At the SCAN+rVV10 level, a neutral Sc-on-Ga antisite (site 1 of 4) in ScGa4AlN6 in P3m1 (36-atom cell, from the pure elements) (remark: doubtful: it includes the strain energy of another functional's geometry) shows an energy of formation of -2.26 eV.
According to DFT (PBEsol), TaO(110) surface in #221 (slab thickness = 12.8 Å) has a surface energy of 2.96 J/m2.
At the PBEsol+DMFT level, Co$_{2}$Zn$_{2}$Ga(100) surface in #127 (slab thickness = 8.8 Å) shows a largest paramagnetic-state d-shell local moment at long times of 0.882 μB, a maximum equal-time d-shell moment of 1.501 μB and a mass enhancement m*/m of 2.334.
At the vdW-DF2 level, the (100) surface of Pt5NiGeSi2 in I-4m2 (3.9 Å film) shows a N(E) within ~0.2 eV of E$_{F}$ of 0.446 states/eV per atom.